Computed values

Within MACE-MPA-0 (machine-learned potential), Ti3AuIn2 (space group P4/mmm) is found to have a VRH shear modulus G of 46.31 GPa, a Young's modulus (Voigt–Reuss–Hill average) of 120.5 GPa, an elastic constant C11 of 154.9 GPa, an elastic constant C12 of 58.90 GPa, an elastic constant C13 of 85.90 GPa and an elastic constant C33 of 136.7 GPa. LaNi4Al3 (space group R-3m) was studied in PET-OMat-S (machine-learned potential), where its VRH shear modulus G equals 41.89 GPa, its Young's modulus (Voigt–Reuss–Hill average) equals 111.1 GPa, its elastic constant C11 equals 184.3 GPa, its elastic constant C12 equals 98.94 GPa, its elastic constant C13 equals 59.35 GPa and its elastic constant C33 equals 166.5 GPa. Sr2OPo (space group P4/nmm) was studied in PET-MAD-S 1.6 (machine-learned potential), where its VRH shear modulus G equals 21.49 GPa, its Young's modulus (Voigt–Reuss–Hill average) equals 56.01 GPa, its elastic constant C11 equals 80.47 GPa, its elastic constant C12 equals 57.46 GPa, its elastic constant C13 equals 18.09 GPa and its elastic constant C33 equals 83.97 GPa. Hf3GeN (space group Cmcm) was studied in PET-MAD-S 1.6 (machine-learned potential), where its VRH shear modulus G equals 108.7 GPa, its Young's modulus (Voigt–Reuss–Hill average) equals 264.3 GPa, its VRH Poisson's ratio equals 0.216, its polycrystalline longitudinal elastic wave velocity v_l equals 4.834 km/s, its shear sound speed (polycrystalline) equals 2.909 km/s and its Θ_D (elastic) equals 379.4 K. MnFe6 (space group C2/m) was studied in MEAM (force field) (remark: not the ground state), where its VRH shear modulus G equals 42.86 GPa, its Young's modulus (Voigt–Reuss–Hill average) equals 118.3 GPa, its VRH Poisson's ratio equals 0.381, its polycrystalline longitudinal elastic wave velocity v_l equals 5.337 km/s, its shear sound speed (polycrystalline) equals 2.344 km/s and its Θ_D (elastic) equals 345.5 K. Within SevenNet-0 (machine-learned potential), CaBiPO6 (space group P312) is found to have a VRH shear modulus G of 44.77 GPa, a Young's modulus (Voigt–Reuss–Hill average) of 117.9 GPa, an elastic constant C11 of 220.2 GPa, an elastic constant C12 of 128.0 GPa, an elastic constant C13 of 51.30 GPa and an elastic constant C33 of 132.2 GPa. RbMgAuTe2 (space group Cmme) was studied in PET-MAD-S 1.6 (machine-learned potential), where its VRH shear modulus G equals 5.98 GPa, its Young's modulus (Voigt–Reuss–Hill average) equals 16.18 GPa, its VRH Poisson's ratio equals 0.352, its polycrystalline longitudinal elastic wave velocity v_l equals 2.186 km/s, its shear sound speed (polycrystalline) equals 1.045 km/s and its Θ_D (elastic) equals 108.0 K. V2Co3 (space group Cmcm) was studied in PET-OMat-S (machine-learned potential), where its VRH shear modulus G equals 56.28 GPa, its Young's modulus (Voigt–Reuss–Hill average) equals 154.0 GPa, its VRH Poisson's ratio equals 0.368, its polycrystalline longitudinal elastic wave velocity v_l equals 5.806 km/s, its shear sound speed (polycrystalline) equals 2.650 km/s and its Θ_D (elastic) equals 393.4 K. Within GGA-PBEsol, BeAl2SiN4 (space group I-42m) is found to have a VRH shear modulus G of 136.9 GPa, a Young's modulus (Voigt–Reuss–Hill average) of 337.8 GPa, an elastic constant C11 of 311.7 GPa, an elastic constant C12 of 154.0 GPa and an elastic constant C13 of 157.9 GPa. Within GGA-PBEsol, NaInGa4Se8 (space group P-42m) is found to have a VRH shear modulus G of 7.92 GPa, a Young's modulus (Voigt–Reuss–Hill average) of 21.70 GPa, an elastic constant C11 of 50.23 GPa, an elastic constant C12 of 39.56 GPa and an elastic constant C13 of 15.38 GPa. Within PET-OMat-S (machine-learned potential), TiCo2Zn3 (space group Cmmm) is found to have a VRH shear modulus G of 45.48 GPa, a Young's modulus (Voigt–Reuss–Hill average) of 121.4 GPa, a VRH Poisson's ratio of 0.335, a polycrystalline longitudinal elastic wave velocity v_l of 4.912 km/s, a shear sound speed (polycrystalline) of 2.447 km/s and a Θ_D (elastic) of 346.0 K. Within AM05, LaO2 (space group Fm-3m) (remark: doubtful: the cell is unstable against strain in DFT) is found to have a VRH shear modulus G of 21.36 GPa, a Young's modulus (Voigt–Reuss–Hill average) of 60.53 GPa, an elastic constant C11 of 127.0 GPa, an elastic constant C12 of 118.4 GPa, an elastic constant C44 of 52.21 GPa and a VRH Poisson's ratio of 0.417. Within MACE-MPA-0 (machine-learned potential), Rh7Ni2 (space group P-31m) is found to have a VRH shear modulus G of 124.7 GPa, a Young's modulus (Voigt–Reuss–Hill average) of 322.8 GPa, an elastic constant C11 of 455.6 GPa, an elastic constant C12 of 181.5 GPa, an elastic constant C13 of 154.2 GPa and an elastic constant C33 of 458.3 GPa. Within PET-MAD-S 1.6 (machine-learned potential), Rb2MgCdF6 (space group Fm-3m) is found to have a VRH shear modulus G of 32.97 GPa, a Young's modulus (Voigt–Reuss–Hill average) of 85.17 GPa, an elastic constant C11 of 123.3 GPa, an elastic constant C12 of 40.54 GPa, an elastic constant C44 of 28.31 GPa and a VRH Poisson's ratio of 0.292. Within MACE-MPA-0 (machine-learned potential), YV2Al4 (space group I4/mmm) is found to have a VRH shear modulus G of 69.08 GPa, a Young's modulus (Voigt–Reuss–Hill average) of 169.5 GPa, an elastic constant C11 of 178.7 GPa, an elastic constant C12 of 87.97 GPa, an elastic constant C13 of 47.67 GPa and an elastic constant C33 of 208.1 GPa. ordered HfSe1.25S0.75 (space group Pm) was studied in rVV10, where its VRH shear modulus G equals 18.95 GPa, its Young's modulus (Voigt–Reuss–Hill average) equals 48.30 GPa and its VRH Poisson's ratio equals 0.274. Within MACE-MPA-0 (machine-learned potential), Mg2TiPb (space group P4/mmm) (constrained to the Mg2TiHg lattice) is found to have a VRH shear modulus G of 41.75 GPa, a Young's modulus (Voigt–Reuss–Hill average) of 105.1 GPa, an elastic constant C11 of 110.8 GPa, an elastic constant C12 of 60.14 GPa, an elastic constant C13 of 51.44 GPa and an elastic constant C33 of 107.1 GPa. Within SevenNet-0 (machine-learned potential), RuIn3 (space group P42/mnm) is found to have a VRH shear modulus G of 15.21 GPa, a Young's modulus (Voigt–Reuss–Hill average) of 42.61 GPa, an elastic constant C11 of 99.82 GPa, an elastic constant C12 of 70.01 GPa, an elastic constant C13 of 60.95 GPa and an elastic constant C33 of 75.60 GPa. Zr4AsSe5 (space group C2/m) was studied in MACE-MPA-0 (machine-learned potential), where its VRH shear modulus G equals 35.66 GPa, its Young's modulus (Voigt–Reuss–Hill average) equals 86.76 GPa, its VRH Poisson's ratio equals 0.216, its polycrystalline longitudinal elastic wave velocity v_l equals 4.131 km/s, its shear sound speed (polycrystalline) equals 2.485 km/s and its Θ_D (elastic) equals 283.7 K. CoPt3Ti3Al (space group C222) was studied in EAM (force field), where its VRH shear modulus G equals 47.45 GPa, its Young's modulus (Voigt–Reuss–Hill average) equals 130.7 GPa, its VRH Poisson's ratio equals 0.377, its polycrystalline longitudinal elastic wave velocity v_l equals 4.675 km/s, its shear sound speed (polycrystalline) equals 2.075 km/s and its Θ_D (elastic) equals 280.6 K. CoNi2 (space group C2/m) was studied in PET-OMat-S (machine-learned potential), where its VRH shear modulus G equals 98.15 GPa, its Young's modulus (Voigt–Reuss–Hill average) equals 250.5 GPa, its VRH Poisson's ratio equals 0.276, its polycrystalline longitudinal elastic wave velocity v_l equals 5.918 km/s, its shear sound speed (polycrystalline) equals 3.292 km/s and its Θ_D (elastic) equals 494.1 K. Within PET-OMat-S (machine-learned potential), Fe5PtPdNi3 (space group Amm2) is found to have a VRH shear modulus G of 84.03 GPa, a Young's modulus (Voigt–Reuss–Hill average) of 214.1 GPa, a VRH Poisson's ratio of 0.274, a polycrystalline longitudinal elastic wave velocity v_l of 5.140 km/s, a shear sound speed (polycrystalline) of 2.867 km/s and a Θ_D (elastic) of 411.8 K. Within MACE-MPA-0 (machine-learned potential), Sr2RhMnN (space group P4/mmm) is found to have a VRH shear modulus G of 19.91 GPa, a Young's modulus (Voigt–Reuss–Hill average) of 52.73 GPa, an elastic constant C11 of 82.71 GPa, an elastic constant C12 of 5.31 GPa, an elastic constant C13 of 38.54 GPa and an elastic constant C33 of 174.5 GPa. Within PET-OMat-S (machine-learned potential), MnCo3Ni2 (space group Amm2) is found to have a VRH shear modulus G of 107.5 GPa, a Young's modulus (Voigt–Reuss–Hill average) of 267.8 GPa, a VRH Poisson's ratio of 0.245, a polycrystalline longitudinal elastic wave velocity v_l of 5.965 km/s, a shear sound speed (polycrystalline) of 3.466 km/s and a Θ_D (elastic) of 518.1 K.